Calculated properties

Compound	Case	Functional	Remark	(+1/-1) charge transition level below the CBM [eV]
Cl_O in low-density a-InGaZnO4 (4.75 g/cm³)	O site with d(O–Ga) = 1.81 Å and d(O–In) = 2.05, 2.21 Å in the defect-free cell	DFT-HSE06	a learned potential made the glass; not checked against measurements; one site in one model; may include the glass's own relaxation; the ion has left its site, so it's more like an interstitial near a neutral vacancy	0.24